| crystal | symmetry | case | theory | formation enthalpy [eV atom⁻¹] |
|---|---|---|---|---|
| zinc | Fm-3m | treated as non-magnetic | r²SCAN | 0.0 |
| Zr6Os2Ir | I4/mmm | - | r²SCAN | -0.5 |
| cerium oxyselenide | P-3m1 | - | r²SCAN | -3.3 |
| V2O2ClF | I4/m | - | r2SCAN+U | -2.4 |
| antiperovskite rubidium auride oxide | Pm-3m | - | r²SCAN | -0.7 |
| α-lithium gallate | - | - | r2SCANh | -2.2 |
| PaMnGe | C2/m | - | r²SCAN | -0.4 |
| Bi3Po4 | R-3m | - | r2SCAN+rVV10 | -0.1 |
| NbNi4P16 | C2/c | - | r2SCAN+rVV10 | -0.4 |
| Sc6Se3S4 | R3 | - | revTPSS | -2.0 |
| HgIn4Te3 | P2/c | - | r2SCAN+rVV10 | -0.3 |
| Li2Y2MgHfZr3N8 | P3m1 | - | r²SCAN | -1.7 |